Calculated properties

At the GAM level, hexagonal CrPd3Cu3 (P63/m) (remark: not the ground state) shows a computed energy gap of 0.00 eV. At the PBEsol+SOC level, orthorhombic FeCo5Al6 (Cmmm) shows a near-Fermi-level density of states (DOS, window half-width ≈ 0.4 eV) of 0.433 states/eV per atom. According to r2SCAN+D3(BJ), monoclinic TaSn2Se6 (C2/m) has an atomic volume of 25.9 Å³/atom. According to r²SCAN, orthorhombic Ca2Pd2Cu (Immm) has an atomic volume of 20.5 Å³/atom. At the GGA-PBEsol level, the (100) surface of Ti2In5 (P4/mbm) (9.9 Å film) shows a workfunction of 3.87 eV. According to r²SCAN, sulfur at the oxygen position (SO) (next to 2 Pt) in orthorhombic Ca2PtO4 (Pbam) (1 in 16) has a ΔE_sub of 1.69 eV. At the PET-MAD-S 1.6 (machine-learned potential) level, the (100) face of tetragonal ordered In0.8Ga0.2As (I-4) (14.2 Å film) shows an E_surf of 0.92 J m⁻². According to HSE, the (100) surface of Cs2TiBr5I (I4mm) (15.3 Å film) has an E_surf of 0.07 J m⁻².